DFT results

hybrid DFT (HSE06) predicts that tin on the indium site with added fluorine near the interface of a-HfO2 on a-In2O3 (a-In2O3 side of interface 1, d = 0.3 Å) (remark: one site in one model; shallow levels aren't counted; includes a wider rearrangement of the stack; its depth differs with its charge) has an equilibrium charge state for EF = E_VBM of a-In2O3 of 2 e and an equilibrium charge state at EF = EC in a-In2O3 of 0.00 e.